Within PET-OMat-S (machine-learned potential), tetragonal Ba₂Ga₇Sn (P4̄m2, #115) is found to have an elastic constant C44 of 30.64 GPa, a Poisson's ratio (Hill average) of 0.293, a longitudinal speed of sound in a polycrystal of 3.401 km/s, a transverse speed of sound in a polycrystal of 1.842 km/s and an elastic Debye temperature of 210.7 K.